Calculated properties

WCr₂ in Fd-3m
functional: r2SCAN meta-GGA
formation energy from the elements: 0.3 eV per atom